Calculated properties

crystal  symmetry  theory  mean atomic volume [A^3/atom]
CaMgTe2  Pna21, No. 33  r2SCAN meta-GGA  36.0
NbBr2Cl3  P63/mmc  optB86b-vdW  33.4